DFT results

Compound & Space group & Case & Theory & Remark & Result \\
\hline
TiSi2 & Fddd & Ag migration by the vacancy mechanism, on Si's site, paired with a vacancy of Si, axes a < b < c, rich limits set by the pure elements or spontaneous vacancies, ignoring other compounds & DFT (r2SCAN) & this method missed its lab check; diffusion in real samples may be far faster & Q with thermal equilibrium vacancies (Ti-rich limit) 2.07 eV; Q with thermal equilibrium vacancies (Si-rich limit) 2.86 eV \\
NiAl (nickel monoaluminide) & Pm-3m, #221 & tin diffusion via vacancies, at an Al lattice site with a paired Al vacancy, rich limits bounded by the pure elements or by spontaneously forming vacancies, no competing compounds included & DFT (r2SCAN) & this method missed its lab check; an upper bound; diffusion in real samples may be far faster & Q with thermal equilibrium vacancies (Ni-rich limit) 2.75 eV; Q with thermal equilibrium vacancies (Al-rich limit) 3.80 eV \\
WC & P-6m2 & Cu migration by the vacancy mechanism, on W's site, paired with a vacancy of W, rich limits set by the pure elements or spontaneous vacancies, ignoring other compounds & optB86b-vdW on r2SCAN geometries & the same calculation in r2SCAN missed its lab check; diffusion in real samples may be far faster & Q with thermal equilibrium vacancies (W-rich limit) 9.23 eV; Q with thermal equilibrium vacancies (C-rich limit) 8.74 eV \\
Ta$_{2}$C (tantalum hemicarbide) & P-3m1, #164 & cobalt diffusion via vacancies, at a Ta lattice site with a paired Ta vacancy, rich limits bounded by the pure elements or by spontaneously forming vacancies, no competing compounds included & optB86b-vdW on r2SCAN geometries & the same calculation in r2SCAN missed its lab check; diffusion in real samples may be far faster & Q with thermal equilibrium vacancies (Ta-rich limit) 7.69 eV; Q with thermal equilibrium vacancies (C-rich limit) 6.70 eV \\
RuAl (ruthenium aluminide) & Pm-3m, #221 & tin diffusion via vacancies, at a Ru lattice site with a paired Ru vacancy, rich limits bounded by the pure elements or by spontaneously forming vacancies, no competing compounds included & PBEsol on r2SCAN geometries & the same calculation in r2SCAN missed its lab check; may not be converged with the cell's size; an upper bound; diffusion in real samples may be far faster & Q with thermal equilibrium vacancies (Ru-rich limit) 4.07 eV; Q with thermal equilibrium vacancies (Al-rich limit) 2.82 eV \\
WSi2 & I4/mmm & Sn migration by the vacancy mechanism, on Si's site, paired with a vacancy of Si, rich limits set by the pure elements or spontaneous vacancies, ignoring other compounds & RPBE on r2SCAN geometries & the same calculation in r2SCAN missed its lab check; may not be converged with the cell's size; diffusion in real samples may be far faster & Q with thermal equilibrium vacancies (W-rich limit) 1.68 eV; Q with thermal equilibrium vacancies (Si-rich limit) 2.14 eV \\
Nb$_{2}$N (diniobium nitride) & P-31m, #162 & nickel diffusion via vacancies, at a Nb lattice site with a paired Nb vacancy, rich limits bounded by the pure elements or by spontaneously forming vacancies, no competing compounds included & RPBE on r2SCAN geometries & the same calculation in r2SCAN missed its lab check; diffusion in real samples may be far faster & Q with thermal equilibrium vacancies (Nb-rich limit) 5.11 eV; Q with thermal equilibrium vacancies (N-rich limit) 3.89 eV \\
NbN (niobium nitride) & P-6m2, #187 & copper diffusion via vacancies, at a N lattice site with a paired N vacancy, rich limits bounded by the pure elements or by spontaneously forming vacancies, no competing compounds included & RPBE on r2SCAN geometries & the same calculation in r2SCAN missed its lab check; diffusion in real samples may be far faster & Q with thermal equilibrium vacancies (Nb-rich limit) 3.66 eV; Q with thermal equilibrium vacancies (N-rich limit) 5.57 eV \\
Re (rhenium) & P6$_{3}$/mmc, #194 & tantalum diffusion via vacancies, replacing rhenium, with a rhenium-site vacancy as its partner & PBEsol on r2SCAN geometries & the same calculation in r2SCAN missed its lab check on differences between solutes & diffusion activation energy at the equilibrium vacancy concentration 4.98 eV; Q at fixed vacancy concentration 1.49 eV \\
NiSi & Pnma & Fe migration by the vacancy mechanism, on Ni's site, paired with a vacancy of Ni, axes b < a < c, rich limits set by the pure elements or spontaneous vacancies, ignoring other compounds & optB86b-vdW on r2SCAN geometries & the same calculation in r2SCAN missed its lab check; an upper bound; diffusion in real samples may be far faster & Q with thermal equilibrium vacancies (Ni-rich limit) 4.54 eV; Q with thermal equilibrium vacancies (Si-rich limit) 3.56 eV \\
TaN & P-6m2 & Cu migration by the vacancy mechanism, on Ta's site, paired with a vacancy of Ta, rich limits set by the pure elements or spontaneous vacancies, ignoring other compounds & RPBE on r2SCAN geometries & the same calculation in r2SCAN missed its lab check; diffusion in real samples may be far faster & Q with thermal equilibrium vacancies (Ta-rich limit) 5.27 eV; Q with thermal equilibrium vacancies (N-rich limit) 3.39 eV \\
Nb (niobium) & Im-3m, #229 & cobalt diffusion via vacancies, replacing niobium, with a niobium-site vacancy as its partner & RPBE on r2SCAN geometries & the same calculation in r2SCAN missed its lab check on differences between solutes & diffusion activation energy at the equilibrium vacancy concentration 3.71 eV; Q at fixed vacancy concentration 1.09 eV \\
TiB$_{2}$ (titanium diboride) & P6/mmm, #191 & silicon diffusion via vacancies, at a Ti lattice site with a paired Ti vacancy, rich limits bounded by the pure elements or by spontaneously forming vacancies, no competing compounds included & optB86b-vdW on r2SCAN geometries & the same calculation in r2SCAN missed its lab check; may not be converged with the cell's size; an upper bound; diffusion in real samples may be far faster & Q with thermal equilibrium vacancies (Ti-rich limit) 9.37 eV; Q with thermal equilibrium vacancies (B-rich limit) 6.08 eV \\
HfN & Fm-3m & Li migration by the vacancy mechanism, on Hf's site, paired with a vacancy of Hf, rich limits set by the pure elements or spontaneous vacancies, ignoring other compounds & DFT (r2SCAN) & this method missed its lab check; diffusion in real samples may be far faster & Q with thermal equilibrium vacancies (Hf-rich limit) 4.58 eV; Q with thermal equilibrium vacancies (N-rich limit) 3.70 eV \\
TiN (titanium nitride) & Fm-3m, #225 & nickel diffusion via vacancies, at a N lattice site with a paired N vacancy, rich limits bounded by the pure elements or by spontaneously forming vacancies, no competing compounds included & PBEsol on r2SCAN geometries & the same calculation in r2SCAN missed its lab check; diffusion in real samples may be far faster & Q with thermal equilibrium vacancies (Ti-rich limit) 2.68 eV; Q with thermal equilibrium vacancies (N-rich limit) 5.22 eV \\
Ti$_{2}$CN & I4$_{1}$/amd, #141 & cobalt diffusion via vacancies, ordered alloy, substitutional on the Ti site, paired with a Ti vacancy & optB86b-vdW on r2SCAN geometries & the same calculation in r2SCAN missed its lab check; diffusion in real samples may be far faster & Q with thermal equilibrium vacancies (relative to bulk Ti) 9.24 eV \\
Hf (hafnium) & P6$_{3}$/mmc, #194 & ruthenium diffusion via vacancies, replacing hafnium, with a hafnium-site vacancy as its partner & optB86b-vdW on r2SCAN geometries & the same calculation in r2SCAN missed its lab check on differences between solutes & diffusion activation energy at the equilibrium vacancy concentration 2.98 eV; Q at fixed vacancy concentration 0.66 eV \\
MoN (molybdenum mononitride) & Pnma, #62 & silver diffusion via vacancies, on the Mo site, paired with a V_Mo, axes b < c < a, rich limits from the pure elements or spontaneous vacancy formation, competing phases ignored & PBEsol on r2SCAN geometries & the same calculation in r2SCAN missed its lab check; the perfect host can distort, which makes this less sure; a structure wasn't relaxed in its final electronic state; diffusion in real samples may be far faster & Q with thermal equilibrium vacancies (Mo-rich limit) 3.82 eV; Q with thermal equilibrium vacancies (N-rich limit) 2.75 eV \\
TaSi2 & P6222 & Cu migration by the vacancy mechanism, on Ta's site, paired with a vacancy of Ta, rich limits set by the pure elements or spontaneous vacancies, ignoring other compounds & RPBE on r2SCAN geometries & the same calculation in r2SCAN missed its lab check; an upper bound; diffusion in real samples may be far faster & Q with thermal equilibrium vacancies (Ta-rich limit) 7.98 eV; Q with thermal equilibrium vacancies (Si-rich limit) 6.64 eV \\
Nb$_{4}$N$_{3}$ & I4/mmm, #139 & tungsten diffusion via vacancies, at a Nb lattice site with a paired Nb vacancy, rich limits bounded by the pure elements or by spontaneously forming vacancies, no competing compounds included & optB86b-vdW on r2SCAN geometries & the same calculation in r2SCAN missed its lab check; diffusion in real samples may be far faster & Q with thermal equilibrium vacancies (Nb-rich limit) 5.57 eV; Q with thermal equilibrium vacancies (N-rich limit) 3.56 eV \\
Ti5Si3 & P63/mcm & Pt migration by the vacancy mechanism, on Ti's site, paired with a vacancy of Ti, rich limits set by the pure elements or spontaneous vacancies, ignoring other compounds & optB86b-vdW on r2SCAN geometries & the same calculation in r2SCAN missed its lab check; a lower electronic state may exist; diffusion in real samples may be far faster & Q with thermal equilibrium vacancies (Ti-rich limit) 5.04 eV; Q with thermal equilibrium vacancies (Si-rich limit) 3.80 eV \\
TaC (tantalum carbide) & Fm-3m, #225 & silicon diffusion via vacancies, at a C lattice site with a paired C vacancy, rich limits bounded by the pure elements or by spontaneously forming vacancies, no competing compounds included & RPBE on r2SCAN geometries & the same calculation in r2SCAN missed its lab check; diffusion in real samples may be far faster & Q with thermal equilibrium vacancies (Ta-rich limit) 2.99 eV; Q with thermal equilibrium vacancies (C-rich limit) 3.40 eV \\
TiAlN$_{2}$ & I4$_{1}$/amd, #141 & tin diffusion via vacancies, ordered alloy, substitutional on the N site, paired with a N vacancy & RPBE on r2SCAN geometries & the same calculation in r2SCAN missed its lab check; diffusion in real samples may be far faster & diffusion activation energy at the equilibrium vacancy concentration, N$_{2}$ reference 4.97 eV \\
ZrB$_{2}$ (zirconium diboride) & P6/mmm, #191 & copper diffusion via vacancies, at a Zr lattice site with a paired Zr vacancy, rich limits bounded by the pure elements or by spontaneously forming vacancies, no competing compounds included & optB86b-vdW on r2SCAN geometries & the same calculation in r2SCAN missed its lab check; may not be converged with the cell's size; an upper bound; diffusion in real samples may be far faster & Q with thermal equilibrium vacancies (Zr-rich limit) 9.62 eV; Q with thermal equilibrium vacancies (B-rich limit) 6.46 eV \\
Al$_{3}$Sc (scandium trialuminide) & Pm-3m, #221 & rhodium diffusion via vacancies, at an Al lattice site with a paired Al vacancy, rich limits bounded by the pure elements or by spontaneously forming vacancies, no competing compounds included & DFT (r2SCAN) & this method missed its lab check; diffusion in real samples may be far faster & Q with thermal equilibrium vacancies (Al-rich limit) 3.27 eV; Q with thermal equilibrium vacancies (Sc-rich limit) 2.61 eV \\
Os (osmium) & P6$_{3}$/mmc, #194 & molybdenum diffusion via vacancies, replacing osmium, with an osmium-site vacancy as its partner & RPBE on r2SCAN geometries & the same calculation in r2SCAN missed its lab check on differences between solutes & diffusion activation energy at the equilibrium vacancy concentration 6.06 eV; Q at fixed vacancy concentration 2.99 eV \\
CoSi$_{2}$ (cobalt disilicide) & Fm-3m, #225 & lithium diffusion via vacancies, at a Si lattice site with a paired Si vacancy, rich limits bounded by the pure elements or by spontaneously forming vacancies, no competing compounds included & optB86b-vdW on r2SCAN geometries & the same calculation in r2SCAN missed its lab check; an upper bound; a lower path may be missing; diffusion in real samples may be far faster & Q with thermal equilibrium vacancies (Co-rich limit) 3.05 eV; Q with thermal equilibrium vacancies (Si-rich limit) 3.72 eV \\
CuAl$_{2}$ (copper dialuminide) & I4/mcm, #140 & titanium diffusion via vacancies, at an Al lattice site with a paired Al vacancy, rich limits bounded by the pure elements or by spontaneously forming vacancies, no competing compounds included & RPBE on r2SCAN geometries & the same calculation in r2SCAN missed its lab check; diffusion in real samples may be far faster & Q with thermal equilibrium vacancies (Cu-rich limit) 1.67 eV; Q with thermal equilibrium vacancies (Al-rich limit) 1.90 eV \\
Ti & P63/mmc & Co migration by the vacancy mechanism, on Ti's site, paired with a vacancy of Ti & PBEsol on r2SCAN geometries & the same calculation in r2SCAN missed its lab check on differences between solutes; a lower path may be missing & diffusion activation energy at the equilibrium vacancy concentration 2.83 eV; Q at fixed vacancy concentration 0.61 eV \\
MoSi2 & I4/mmm & Li migration by the vacancy mechanism, on Si's site, paired with a vacancy of Si, rich limits set by the pure elements or spontaneous vacancies, ignoring other compounds & optB86b-vdW on r2SCAN geometries & the same calculation in r2SCAN missed its lab check; may not be converged with the cell's size; diffusion in real samples may be far faster & Q with thermal equilibrium vacancies (Mo-rich limit) 2.51 eV; Q with thermal equilibrium vacancies (Si-rich limit) 3.20 eV \\
ZrN (zirconium nitride) & Fm-3m, #225 & platinum diffusion via vacancies, at a N lattice site with a paired N vacancy, rich limits bounded by the pure elements or by spontaneously forming vacancies, no competing compounds included & optB86b-vdW on r2SCAN geometries & the same calculation in r2SCAN missed its lab check; diffusion in real samples may be far faster & Q with thermal equilibrium vacancies (Zr-rich limit) 3.46 eV; Q with thermal equilibrium vacancies (N-rich limit) 6.28 eV \\
MoC (molybdenum monocarbide) & P-6m2, #187 & ruthenium diffusion via vacancies, at a Mo lattice site with a paired Mo vacancy, rich limits bounded by the pure elements or by spontaneously forming vacancies, no competing compounds included & optB86b-vdW on r2SCAN geometries & the same calculation in r2SCAN missed its lab check; diffusion in real samples may be far faster & Q with thermal equilibrium vacancies (Mo-rich limit) 9.19 eV; Q with thermal equilibrium vacancies (C-rich limit) 8.74 eV \\